Calculated properties

r²SCAN+U+rVV10 run on Cl2I2MnTi in P-3m1, #164 finished: largest site-resolved magnetic moment = 4.56 μB, saturation magnetization = 0.00 T, energy advantage of parallel spin alignment over the best alternative arrangement = -15 meV per magnetic atom
DFT-r2SCAN run on rubidium aluminium tungstate in P-1, #2 finished: density = 5.87 g/cm³, decomposition energy (negative if stable) = 0 meV/atom, cohesive energy Ec = 6.15 eV atom⁻¹
DFT-r2SCAN run on Ag2Ba2Pd15 in R-3m, #166 finished: V/N = 18 A^3/atom
r²SCAN+rVV10 run on FeBrCl2 in Pnnm finished: density = 3.80 g/cm³, decomposition energy (negative if stable) = 40 meV/atom, cohesive energy Ec = 3.21 eV atom⁻¹
r²SCAN+U run on Ni4Mn5F18 in P42/mnm finished: largest site-resolved magnetic moment = 4.24 μB, saturation magnetization = 0.00 T, energy advantage of parallel spin alignment over the best alternative arrangement = -24 meV per magnetic atom
DFT-HSE06 run on hexagonal yttrium trihydroxide finished: calculated electronic band gap = 5.6 eV
an optimally tuned hybrid (PBE-based, with a spin-orbit correction) run on AsHNa2Sr in P4/mbm, #127 finished: calculated difference between the minimum direct gap and the fundamental gap with the optimally tuned hybrid functional = 0.00 eV
HSEsol run on γ-GeSe4Sr2 finished: formation energy = -1.5 eV atom⁻¹